With HSE06, we obtain for a (100) slab of NbRuAu (Cmcm, no. 63) (9.2 Å thin film) a density of electronic states g(E) within roughly 0.2 eV on either side of the Fermi level of 0.512 states/eV per atom. Calculations on Sb2AsTeS (C2/m, no. 12) with rev-vdW-DF2 yield an atomic volume of 27 Å³/atom. With r2SCAN, we obtain for the (110) surface of W8Cr (I4/mmm) (13.2 Å film) a mean NN distance of 2.654 Å, a film thickness t from the outermost nuclear positions of 10.94 Å and a minimum interatomic distance of 2.595 Å. Calculations on the (110) surface of NbV4W5 (P4/mmm) (4.4 Å film) with PBEsol yield a density of electronic states g(E) within roughly 0.2 eV on either side of the Fermi level of 1.385 states/eV per atom. Calculations on a (11-20) slab of LaZnSi (P6_3/mmc, no. 194) (8.3 Å thin film) with BLYP yield an E_vac − E_F of 2.7 eV. With PBEsol, we obtain for the (001) surface of MgCdO2 (Pmmn) (12.8 Å film) an E_vac − E_VBM of 5.0 eV. Calculations on an arsenic atom occupying a polonium lattice site in ThOPo (P4/nmm, no. 129) (1-in-8 replacement) with PBEsol yield a lattice parameter a of 4.099 Å, a c of 7.865 Å, a mean dopant–neighbour distance over the 8 closest atoms of 3.158 Å and a volume change per atom of -7.830 %. Calculations on the (100) surface of Fr2TaOCl5 (I4mm) (7.1 Å film) with HISS yield a calculated energy band gap of 5.0 eV. With r2SCAN+SOC, we obtain for a (010) slab of BaCu2P4 (Fddd, no. 70) (5.0 Å thin film) (remark: doubtful: it includes the strain energy of another functional's geometry) a surface energy γ of 0.7 J/m^2. Calculations on a neutral Mo-on-Nb antisite (site 2 of 4) in Nb7Mo (P4/mmm) (32-atom cell) with r2SCAN yield a density of electronic states g(E) within roughly 0.4 eV on either side of the Fermi level of 1.195 states/eV per atom. With BEEF-vdW, we obtain for a (100) slab of ZrTi3Ge2 (I4mm, no. 107) (7.4 Å thin film) a density of electronic states g(E) within roughly 0.2 eV on either side of the Fermi level of 1.451 states/eV per atom. With PBEsol+SOC, we obtain for an iron atom occupying a calcium lattice site in CaV2O5 (Pmmn, no. 59) (1-in-4 replacement) (remark: not the ground state; doubtful: the moment doesn't fit the electron count, so bands are partly filled on this k-mesh) a total spin magnetic moment of the cell of 11.42 μB, a max. atomic spin moment m_s of 3.391 μB and a maximum on-site orbital magnetic moment (absolute value) of 0.136 μB. With PET-OMat-S (machine-learned potential), we obtain for a (110) slab of Ta4Nb2C5 (C2/m, no. 12) (9.0 Å thin film) a surface energy γ of 2.4 J/m^2. With HSE12, we obtain for ZrAgZnSn (Pmmm) a density of electronic states g(E) within roughly 0.4 eV on either side of the Fermi level of 0.268 states/eV per atom. Calculations on LiScPdSn (F-43m, no. 216) with PBEsol (remark: doubtful) yield a conduction-band effective mass of 1.13 m₀. With LDA, we obtain for a neutral Si vacancy (site 1 of 3) in SiSn (C2) (30-atom cell) a calculated energy separation between the highest filled and lowest empty states of 0.000 eV. With HSE06, we obtain for a gallium atom occupying a germanium lattice site in SnGeSi6 (P3m1, no. 156) (1-in-4 replacement) a substitution energy of 0.4 eV. With MACE-MPA-0 (machine-learned potential), we obtain for a neutral niobium-on-zirconium antisite defect (site 4 of 4) in Zr4TiNbN6 (P3m1, no. 156) (vs. pure elements, 48 atoms/cell) (remark: doubtful: the cells may differ in a second way, such as a distortion that only some of them made, so their differences needn't come from the stated change) an E_f of 1.6 eV. With WC, we obtain for CdBe2HgTe4 (I-42m, no. 121) (remark: doubtful: it includes the strain energy of another functional's geometry) a ΔH_f of -0.3 eV per atom. Calculations on a neutral aluminum-on-hafnium antisite defect in Hf2RuAl3 (R-3m, no. 166) (supercell size: 24 atoms) with r2SCAN yield a mean radial displacement of the defect's first coordination shell (positive outward) of -0.003 Å and a displacement d_max of the most displaced host atom of 0.108 Å. Calculations on the (11-20) surface of SrPb2Te3 (P-3m1) (11.5 Å film) with HLE16 yield an electron affinity χ of 3.8 eV. Calculations on a lead atom occupying a calcium lattice site in CaCuBN (P4/nmm, no. 129) (1-in-8 replacement) with HSE06 yield a substitution energy of 4.2 eV. With MACE-MPA-0 (machine-learned potential), we obtain for TiCo2NiSi2 (Pmn2_1, no. 31) a ΔH_f of -0.6 eV per atom. With r2SCANh, we obtain for the neutral copper interstitial in MgCr2Te4 (Fd-3m, no. 227) (supercell size: 28 atoms) a calculated energy separation between the highest filled and lowest empty states of 0.000 eV, a total spin magnetic moment of the cell of 25 μB and a max. atomic spin moment m_s of 3.534 μB.